crystal & symmetry & system & experimental value & functional & remark & result \\
\hline
Sc4InGaN6 & Pm & - & - & r²SCAN & - & electron effective mass m* 0.47 m₀ \\
AlNbO4 & Pbcn & biaxially strained by -1.2% in the (001) plane & - & SevenNet-0 (machine-learned potential) & - & average volume per atom 10.3 Å³/atom \\
ordered Hf0.5Ti0.5O2 & I-4m2 & [110], [001] shear strain component = +0.75% & - & MACE-MPA-0+D3(BJ) (machine-learned potential) & doubtful: the cells may differ in a second way, such as a distortion that only some of them made, so their differences needn't come from the stated change & E_strained − E_unstrained -0.889 meV atom⁻¹; stress in shear 0.892 GPa \\
ordered W0.5Mo0.5Se2 & - & sheet & - & GGA-PBEsol & - & valence band maximum below the vacuum level 5.25 eV \\
GaAl2B2As5 & Imm2 & - & - & r²SCAN & without LO-TO splitting & top zone-centre optical mode 614 cm⁻¹ \\
Hg5S3Se2 & R3m & - & - & PET-MAD-S 1.6 (machine-learned potential) & - & GH 12.97 GPa; E_VRH 35.84 GPa; C11 68.56 GPa; C12 44.30 GPa; C13 36.55 GPa; C33 80.97 GPa \\
Sc2Ge2Te5 & P-3m1 & -2% biaxial strain in the (0001) plane & - & r2SCAN+rVV10 & - & hole eff. mass (directional harmonic avg.) 0.623 m₀; E_strained − E_unstrained 6.833 meV atom⁻¹; ⟨σ∥⟩ (tension positive) -1.976 GPa \\
SnSi5C6 & P3m1 & - & - & r²SCAN & - & average volume per atom 11.2 Å³/atom \\
willemite-II Si3N4 & - & - & Si3N4 (β, P63): formation enthalpy = -827.8 kJ/mol & PET-MAD-S 1.6 (machine-learned potential) & - & ΔHf -1.21 eV/atom \\
ordered Ba0.5Ca0.5TiO3 & P4/mmm & uniaxially strained by +1.6% along [110] & - & r²SCAN & - & electron effective mass m* 0.63 m₀ \\
HfMoSi & Pnma & - & - & SevenNet-l3i5 (machine-learned potential) & - & average volume per atom 16.7 Å³/atom \\
FeMnPdNi & Pmmm & - & - & GGA-PBE & - & lattice parameter a 3.646 angstrom; length of lattice vector b 3.787 angstrom; cell length c 3.806 angstrom; crystallographic density Dx 8.718 g/cm³; mean nearest-neighbor separation 2.628 angstrom \\
ordered NaReAs0.5P0.5 & P4mm & - & - & r²SCAN & - & theoretical electronic band gap 0.00 eV \\
Cs2PtAuO6 & Fm-3m & pressure: 10 GPa & - & PET-OMat-S (machine-learned potential) & - & average volume per atom 14.1 Å³/atom \\
ordered YIn0.5Ga0.5O3 & P-6m2 & - & - & GGA-PBE & - & lattice parameter a 3.628 angstrom; cell length c 11.97 angstrom; crystallographic density Dx 5.576 g/cm³; mean nearest-neighbor separation 2.084 angstrom; shortest bond length from O to its first coordination sphere 1.882 angstrom; maximum first-shell bond length around oxygen 2.321 angstrom \\
Sb3B5N8 & P3m1 & - & - & PBE+D3(BJ) & - & average volume per atom 11.8 Å³/atom \\
NaLiO & F-43m & - & - & GW (G0W0 from LDA) & - & theoretical min. direct gap 5.220 eV \\
IrPd2NiGe2 & P-4m2 & - & - & GGA-PBE & - & lattice parameter a 3.728 angstrom; cell length c 6.431 angstrom; crystallographic density Dx 11.32 g/cm³; mean nearest-neighbor separation 2.453 angstrom; shortest bond length from Ge to its first coordination sphere 2.452 angstrom; maximum first-shell bond length around germanium 2.751 angstrom \\
mullite-type Bi2Ga2Al2O9 & - & - & - & GGA-PBEsol & - & theoretical electronic band gap 2.64 eV \\
ScInGaN3 & P3m1 & biaxially strained by -2.4% in the (10-10) plane & - & WC & - & theoretical min. direct gap 1.880 eV \\
SnO2 & - & sheet & - & SCAN & - & valence band maximum below the vacuum level 8.73 eV \\
Ag3CuNi2Sn2 & Pm & uniaxially strained by +2% along [001] & - & GGA-PBEsol & doubtful: the average over energy may be far from the value at the Fermi level itself, and can even change the other way & electronic DOS in a window of about ±0.2 eV centered on the Fermi energy 0.444 states/eV per atom \\
La2RuAlO6 & R-3 & uniaxially strained by -1.5% along [0001] & - & GGA-PBE & - & theoretical electronic band gap 0.00 eV \\
ordered Hf0.25Zr0.75O2 & Pm & biaxially strained by +2.4% in the (001) plane & - & DFT-LDA & doubtful & electron effective mass m* 2.28 m₀ \\